Calculated properties

monoclinic HfS5TeW2 (Cm, no. 8) by PET-MAD-S 1.6+D3(BJ) (machine-learned potential) -> lowest zone-center optical phonon frequency (negative if imaginary) 69.72 cm-1
rhombohedral ordered Cs0.75K0.25F (R3m, no. 160) by SevenNet-l3i5 (machine-learned potential) -> lowest zone-center optical phonon frequency (negative if imaginary) 43.95 cm-1
rhombohedral CuInSe2 (R-3m, no. 166) by r2SCAN meta-GGA -> lowest zone-center optical phonon frequency (negative if imaginary) 30.11 cm-1
Ni5Cu7 (Cmmm) by r2SCAN meta-GGA (remark: doubtful) -> lowest zone-center optical phonon frequency (negative if imaginary) 93.97 cm-1